First-principles data

With GGA-PBEsol, we obtain for BiLaNa₂TeS₃ in Pm (ε_[001] = -0.5%, uniaxial) (remark: without LO-TO splitting) a highest phonon wavenumber at q = 0 (without LO–TO splitting) of 245 cm⁻¹. With r²SCAN, we obtain for AlInBP₃ in Cm (remark: without LO-TO splitting) a highest phonon wavenumber at q = 0 (without LO–TO splitting) of 678 cm⁻¹. With HSE, we obtain for GaIrRuCa₂Si in Pmm2 (+2.25% shear, axes [010] and [100]) (remark: without LO-TO splitting) a highest phonon wavenumber at q = 0 (without LO–TO splitting) of 369 cm⁻¹. With GGA-PBEsol, we obtain for ordered Cd₀.₇₅Hg₀.₂₅S₀.₅Se₀.₅ in P3m1 (remark: without LO-TO splitting) a highest phonon wavenumber at q = 0 (without LO–TO splitting) of 285 cm⁻¹. With HSE, we obtain for InZnAgTa in P4mm (remark: without LO-TO splitting) a highest phonon wavenumber at q = 0 (without LO–TO splitting) of 195 cm⁻¹. Calculations on TiYSi in P4/nmm with r²SCAN (remark: without LO-TO splitting) yield a highest phonon wavenumber at q = 0 (without LO–TO splitting) of 298 cm⁻¹. Calculations on CsTlSe in P4/nmm with GGA-PBEsol (remark: without LO-TO splitting) yield a highest phonon wavenumber at q = 0 (without LO–TO splitting) of 109 cm⁻¹. With r²SCAN+D3(BJ), we obtain for ScI₃ in R3̄ (remark: without LO-TO splitting) a highest phonon wavenumber at q = 0 (without LO–TO splitting) of 256 cm⁻¹.